| Compound | Space group | System | Method | Remark | Result | measured |
|---|---|---|---|---|---|---|
| MnS | P63/mmc | at 10 GPa | DFT-PBE | doubtful | density of states within about 0.2 eV of the Fermi energy 0.359 states/eV per atom | - |
| tetragonal Co4MnNi3 | P-4m2 | ε_biax = -3% in the (100) plane | MEAM (force field) | - | E_strained − E_unstrained 17.10 meV per atom; half-trace of the in-plane stress tensor (compression negative) -8.531 GPa | - |
| hexagonal BLaPt3 | P6/mmm | ε_biax = -1.6% in the (0001) plane | DFT-PBE | - | density of states within about 0.2 eV of the Fermi energy 0.391 states/eV per atom; half-trace of the in-plane stress tensor (compression negative) -4.511 GPa | - |
| CuPt-ordered AsGa2P | R3m | - | DFT-PBE | - | length of lattice vector a 3.977 Å; c-axis length 19.49 Å; D_calc 4.578 g/cm³; mean nearest-neighbour distance 2.411 Å; minimum distance from P to its nearest neighbors 2.385 Å; maximum first-shell bond length around phosphorus 2.419 Å | - |
| tetragonal MoO6Se | P4/mmm | P = 7.5 GPa | DFT (LDA) | - | volume 12.8 Å³ per atom | - |
| Se4VW | - | 2D form | vdW-DF-C09 | - | WF 5.59 eV | - |
| WSe2 | - | sheet | PBE0@PBE | - | electron affinity (EA) 2.82 eV | - |
| wolframite nickel(II) tungstate | - | - | DFT-PBEsol | - | calculated band-gap energy 0.36 eV | band gap = 2.97 eV (wolframite) |